First-principles data

## monoclinic HfO2 [P21/c], Ca on Hf's site next to S on O's site, charge -1, spin 1/2, on the O site with 3 Hf at a mean 2.08 Å, about C1 symmetry, nucleus: Ca with 6 O at 2.19 to 2.40 Å and 1 S at 2.90 Å, part of the defect, 2.9 Å from the atom with the most spin
PBEsol on HSE06 geometries results
remark: this charge is never the stable one
⁴³Ca quadrupolar coupling constant CQ: -3.25 MHz
spin-up minus spin-down electron count in the atom's Voronoi cell: 0.018 electrons

## α-cristobalite SiO2 (101) with silanol number αOH = 4.9 nm⁻² (single silanols), N atom (in C4H13N2OV; bonded to 2 C and V; one of 2 alike) of the adsorbed product of the step O-V(NMe2)3* + H2O → O-V(NMe2)2(OH)* + HNMe2 (earlier: V(NMe2)4 binds at O-H and loses NMe2 as HNMe2), adsorbed at a surface density of 0.61 × 10¹⁴ per cm²
HSE06 ΔSCF on r2SCAN+rVV10 geometries results
remark: its lab check passed, but had no case like this; the product may have lower forms
N 1s binding energy (referenced to the vacuum level of the adsorbate-free surface, calibrated to one measured line): 404.12 eV

## the reaction cyclo[CH2CH2CH2CHCH]* → cyclo[CH2CH2CHCHCH]* + H* on Pt(111)
harmonic transition-state theory on r2SCAN+rVV10//rev-vdW-DF2 results
remark: the same calculation in rev-vdW-DF2 missed its lab check on barriers
log10 k_fwd (s⁻¹) at 200 °C: 7.0
log10 k_fwd (s⁻¹) at 300 °C: 8.1
log10 k_fwd (s⁻¹) at 400 °C: 8.9
log10 of the reverse rate constant in s⁻¹ at 300 °C, per site at unit coverages: 4.3
log10 γ at 300 °C, γ = reaction probability per gas-surface collision: 0.0

## HZO [Pc, #7], complex formed by lanthanum incorporated on the zirconium sublattice and an oxygen vacancy (La_Zr–V_O), polar orthorhombic phase, Hf and Zr in alternate (001) planes, charge 0, spin 1/2, on the O site with 1 Hf and 2 Zr at a mean 2.11 Å, about C1 symmetry, nucleus: O with 2 Zr at 2.11 to 2.34 Å and 2 Hf at 2.16 to 2.20 Å, 2.2 Å from the atom with the most spin
r2SCAN on HSE06 geometries results
¹⁷O nuclear quadrupole coupling e²Qq/h: -0.89 MHz
spin-up minus spin-down electron count in the atom's Voronoi cell: 0.081 electrons

## amorphous In-Zn-O with In:Zn = 2:1, O atom (bonded to 4 In; 2.56 Å from the defect) at an O vacancy holding one H (charge +1; as H on metal; the missing O was bonded to 4 In; nearest metals In at 1.9 Å, In at 2.1 Å, In at 2.4 Å, In at 2.6 Å and In at 3.3 Å)
LAK on r2SCAN geometries results
remark: such values missed their lab check; a learned potential made the glass
¹⁷O C_Q: 1.67 MHz

## bare, unpassivated (10-10) AlN, As atom (bonded to 3 H, and to Al of the surface) of intact adsorbed AsH3, adsorbed at a surface density of 1.08 × 10¹⁴ per cm²
PBEsol ΔSCF on r2SCAN+rVV10 geometries results
remark: not checked against measurements; at best metastable, as a reacted form is lower
As 3d5/2 CLS relative to As coordinated to 3 H in an isolated AsH3 molecule: -0.56 eV

## AlH3Cl* → AlH2Cl* + H* on the Al-terminated Ni2Al3(10-11) surface
r2SCAN+rVV10//rev-vdW-DF2 results
remark: this method puts whole depositions too far uphill
ΔrE for separately adsorbed species: 0.13 eV

## interstitial oxygen near the interface between amorphous SiO2 and the underlying amorphous InGaZnO4, amorphous InGaZnO4 side of interface no. 1, distance 4.7 Å, bonding environment (1 In, 1 O, 1 Zn) for q = +2 and (1 Ga, 1 In, 1 Zn) for q = -2
HSE06 results
remark: one site in one model; not converged with the cell's size; its depth differs with its charge; this method missed its lab check
thermodynamic transition level ε(+2/+1) relative to the valence band maximum of amorphous InGaZnO4: 1.06 eV
(+2/+1) charge transition level below the CBM of amorphous InGaZnO4: 1.56 eV
thermodynamic transition level ε(+2/+1) relative to the valence band maximum of amorphous SiO2: 1.43 eV
(+2/+1) charge transition level below the CBM of amorphous SiO2: 6.05 eV
thermodynamic transition level ε(+1/0) relative to the valence band maximum of amorphous InGaZnO4: 1.28 eV
(+1/0) charge transition level below the CBM of amorphous InGaZnO4: 1.35 eV

## amorphous Ga-Zn oxide (Ga:Zn = 5:1), Ga atom (with a share of the trapped electrons; neighbours O at 1.87, 1.89 and 1.94 Å; nearest metal Ga at 2.40 Å; 1.61 Å from the defect) at an O vacancy (charge 0; the missing O was bonded to 2 Ga and 1 Zn; nearest metals Ga at 1.6 Å, Ga at 1.7 Å, Zn at 2.6 Å, Ga at 3.0 Å and Ga at 3.3 Å)
HSE06 ΔSCF on r2SCAN geometries results
remark: not checked against measurements; a learned potential made the glass
Ga 2p XPS binding energy shift vs. the mean over Ga atoms in the defect-free film: -0.28 eV

## the reaction CH3CH2OH* → CH3CHOH* + H* on Ru(0001) precovered with 9.8 CO per nm², 1.02 nm² cell
harmonic transition-state theory on optB88-vdW//rev-vdW-DF2 results
remark: the same calculation in rev-vdW-DF2 missed its lab check on clean surfaces' barriers; the barrier may be too high, as the path starts above the reactants' lowest state
log10 k_fwd (s⁻¹) at 200 °C: -1.6
log10 k_fwd (s⁻¹) at 300 °C: 0.9
log10 k_fwd (s⁻¹) at 400 °C: 2.6

## (Ca, Ge)-codoped w-GaN with Ca on 4.17% and Ge on 4.17% of cation sites, zero stress, one Ga44Ca2Ge2N48 SQS supercell, coherent switching path through the planar layered-hexagonal structure
HSE06 on r2SCAN+rVV10 geometries results
theoretical bandgap (at the transition state): 2.5 eV

## α-In2Se3-type monolayer of Al2SeTe2 (Te-Al-Se-Al-Te from the bottom), coherent switching, fixed cell
HSE06 on r2SCAN+rVV10 geometries results
remark: not checked against measurements; not at this method's own saddle
polarization reversal barrier: 116.23 meV per 5-atom cell